Simulation summary

Ti3MoSi4 (010) surface [Cmc21], 9.9 Å thin film by HSE06 hybrid DFT -> density of electronic states g(E) within roughly 0.2 eV on either side of the Fermi level 0.489 states/eV per atom
potassium metaniobate (KNbO3) [Amm2], Re-for-Nb substitution, substituted fraction x = 1/6 by r2SCAN meta-GGA -> cell length a 3.978 Å, b 5.636 Å, lattice constant c 5.636 Å, average distance from the dopant site to its 6 nearest neighbors 1.932 Å, ΔV_atom/V_atom -2.913 %